| Crystal | Symmetry | System | Theory | Remark | Mean electron mass [electron masses] |
|---|---|---|---|---|---|
| Hf₂O₈Sr₂Zr | C2/m | - | mBJ | - | 1.44 |
| Y3AgO6 | P2/m | - | hybrid DFT (HSE06) | - | 0.98 |
| CaMg₂S₃ | P-3m1 | - | DFT (PBEsol) | - | 0.47 |
| Na₂PRb | Pmmn | - | PBEsol+D3(BJ) | - | 0.10 |
| CsInS2 | I-4m2 | - | LMBJ | - | 0.36 |
| Mg₃S₂Te₄Zn₃ | P1 | - | HISS | - | 0.20 |
| C₄HfSi₃ | P-4m2 | - | DFT (r2SCAN) | - | 0.37 |
| ordered PbHf₀.₅Ti₀.₅O₃ | Cm | - | PBEsol+U | - | 0.37 |
| Ga₂GeO₄ | Ama2 | - | DFT (PBEsol) | doubtful | 1.02 |
| In3Al2PAs4 | R3m | - | hybrid DFT (HSE06) | - | 0.08 |
| AsSeBr | P63mc | - | vdW-DF-C09 | - | 0.39 |
| CsNaPH | P3m1 | - | hybrid DFT (HSE06) | - | 0.32 |
| CGa₂O | I-42d | - | DFT (r2SCAN) | - | 0.18 |
| ordered Na₀.₅Li₁.₅SrTe₂ | Cm | - | DFT (LDA) | doubtful | 0.65 |
| CdS₃Se₃Zn₅ | P3m1 | - | DFT (PBEsol) | - | 0.12 |
| AsBiMg₂Na₂ | P4mm | - | DFT (PBEsol) | doubtful: the gap is so narrow that the bands may be inverted | 0.05 |
| Cs₃IO | Pm-3m | - | DFT (r2SCAN) | - | 0.34 |
| BaLi₄Sb₂ | R-3m | - | DFT (r2SCAN) | - | 0.41 |
| C₂MnN₂SSe | Cm | - | rVV10 | not the ground state; doubtful | 1.43 |
| MgAg2SnSe4 | I-42m | - | r2SCAN+rVV10 | - | 0.10 |
| AuLiO₂Te₂Y₂ | P-4m2 | - | DFT (PBEsol) | - | 0.79 |
| GeMgO₆Sc₂ | R-3 | - | AM05 | doubtful | 1.14 |
| ordered MgSiP₀.₅As₁.₅ | C2 | - | r2SCAN+rVV10 | - | 0.34 |
| BaMgSe₄Ti | P4/nbm | - | DFT (PBEsol) | - | 1.68 |
| half-Heusler CoSbTi | F-43m | +1.5% (001) biaxial strain, out-of-plane dimension fixed | AM05 | doubtful | 2.25 |
| ordered Ba₀.₇₅Sr₀.₂₅IBr | Pm | - | r2SCAN+D3(BJ) | - | 0.53 |
| ordered Zn₀.₅Hg₀.₅TiO₃ | R3 | - | vdW-DF3-opt2 | - | 1.23 |
| BaSrBiTaO6 | Cm | - | DFT (LDA) | - | 0.52 |
| O₂P₂S₃Sr₂ | C2/m | - | DFT (r2SCAN) | doubtful | 0.39 |
| AgBSe₂ | I-42d | - | DFT (r2SCAN) | - | 0.22 |
| SrCaMgTe3 | C2/c | - | r2SCAN+SOC | doubtful | 0.38 |
| CdCuS₃Sc | Cm | - | DFT (LDA) | - | 0.32 |